compound & symmetry & functional & remark & density of states within about 0.4 eV of the Fermi level [states/eV per atom] \\
\hline
HfWZn4 & F-43m & DFT-r2SCAN & doubtful: the average over energy may be far from the value at the Fermi level itself, and can even change the other way & 0.566 \\